Computed values

With r2SCAN, we obtain for Zr₉Cu₂P₄ (space group P4/mbm, #127) a formation energy of -1.01 eV per atom.